According to r2SCAN, tetragonal AlGaPdRh (P4mm, #99) has a bandwidth of hyperbolic dispersion of 0.00 eV and a ⟨ε2^inter⟩ (800–2500 nm) of 20.